compound, space group, system, theory, remark, result
α-magnesium, -, pressurized to 8 GPa, RPBE, -, "density of states within about 0.2 eV of the Fermi level 0.356 states/eV per atom; mean Fermi velocity 9.716 10⁵ m/s; Drude plasma energy (mean over directions) 7.455 eV; Drude plasma energy (in the basal plane) 7.220 eV; Drude plasma energy (along c) 7.906 eV; resistivity times mean free path, ρλ (mean over directions) 9.997 10⁻¹⁶ Ω m²"
hcp hafnium, -, shear strain of +4.5% between the [1-100] and [11-20] directions, r2SCAN, -, "density of states within about 0.2 eV of the Fermi level 0.713 states/eV per atom; Drude plasma energy (mean over directions) 4.260 eV; resistivity times mean free path, ρλ (mean over directions) 13.90 10⁻¹⁶ Ω m²; energy relative to the unstrained cell 8.857 meV/atom; shear stress 2.763 GPa"
CoTi2, Fm-3m, -, PBE, -, density of states within about 0.2 eV of the Fermi level 1.018 states/eV per atom
L12 TiPd3, Pm-3m, +1.6% uniaxial strain along [001], LDA, doubtful, density of states within about 0.2 eV of the Fermi level 0.315 states/eV per atom
B2 CdAg, -, with the lattice vectors of MgAg, PBE, -, density of states within about 0.2 eV of the Fermi level 0.245 states/eV per atom; mean Fermi velocity 14.71 10⁵ m/s; shear modulus (Hill average) 21.55 GPa; Young's modulus (Hill average) 60.06 GPa; elastic constant C11 98.65 GPa; elastic constant C12 91.56 GPa
Nb3TaN4, "P-6m2, No. 187", with the lattice vectors of Nb3VN4, LDA, -, density of states within about 0.2 eV of the Fermi level 0.186 states/eV per atom
rocksalt hafnium carbide, -, +0.5% biaxial strain parallel to (110), PBE, -, "density of states within about 0.2 eV of the Fermi level 0.142 states/eV per atom; Drude plasma energy (mean over directions) 3.523 eV; resistivity times mean free path, ρλ (mean over directions) 27.71 10⁻¹⁶ Ω m²; energy relative to the unstrained cell 1.025 meV/atom; mean in-plane stress, positive in tension 2.670 GPa"
CsCl-type LuAu, -, -, PBEsol, -, "density of states within about 0.2 eV of the Fermi level 0.479 states/eV per atom; mean Fermi velocity 7.145 10⁵ m/s; Drude plasma energy (mean over directions) 5.901 eV; resistivity times mean free path, ρλ (mean over directions) 11.37 10⁻¹⁶ Ω m²"
D022 tantalum trialuminide, "I4/mmm, No. 139", -, revPBE, -, density of states within about 0.2 eV of the Fermi level 0.154 states/eV per atom; mean Fermi velocity 3.503 10⁵ m/s
AgAl3, "R-3m, No. 166", with the lattice vectors of NiAl3, PBEsol, -, density of states within about 0.2 eV of the Fermi level 0.382 states/eV per atom
AlCu, P63/mmc, -, PBE, -, density of states within about 0.2 eV of the Fermi level 0.257 states/eV per atom; mean Fermi velocity 7.912 10⁵ m/s
OsB2, P63/mmc, -, revPBE, -, density of states within about 0.2 eV of the Fermi level 0.328 states/eV per atom
omega-titanium, -, shear strain of +0.75% between the [11-20] and [0001] directions, PBE, -, density of states within about 0.2 eV of the Fermi level 0.971 states/eV per atom; mean Fermi velocity 2.150 10⁵ m/s; energy relative to the unstrained cell 0.168 meV/atom; shear stress 0.408 GPa
CaRh2P2, "I4/mmm, No. 139", with the lattice vectors of KRh2P2, PBEsol, -, density of states within about 0.2 eV of the Fermi level 0.524 states/eV per atom
NaTaP2, "R-3m, No. 166", -, r2SCAN, -, density of states within about 0.2 eV of the Fermi level 0.252 states/eV per atom; mean Fermi velocity 5.533 10⁵ m/s
rocksalt niobium carbide, -, pressurized to 6 GPa, RPBE, -, "density of states within about 0.2 eV of the Fermi level 0.368 states/eV per atom; mean Fermi velocity 8.071 10⁵ m/s; Drude plasma energy (mean over directions) 7.492 eV; resistivity times mean free path, ρλ (mean over directions) 7.141 10⁻¹⁶ Ω m²"